Task: estimate the PBEsol result for a (010)-oriented Co4Pt3Rh surface (C2/m) (film 4.0 angstroms in thickness).
Answer: N(E) within ~0.2 eV of EF 1.501 states/eV per atom, spin polarization ratio near the Fermi energy -50.66 % and maximum site-projected spin moment 2.049 Bohr magnetons

Task: estimate the HSE06 result for the (11-20) surface of Mg4IrPdIn2 (P-6m2) (9.2 Å film) (remark: doubtful: it includes the strain energy of another functional's geometry).
Answer: surface energy σ 0.99 J/m²

Q: What does PBEsol give for Mg2Pb2S5Sn (R3m) (remark: doubtful: the gap is so narrow that the bands may be inverted)?
A: The harmonic average of the effective mass of holes over crystal directions is 0.278 mₑ.

Task: estimate the MS-PBEl result for Ge incorporated on the Ti sublattice (Ge(Ti)) in C15 Co2Ti (Fd-3m) (1 in every 8 substituted).
Answer: substitutional energy -1.09 eV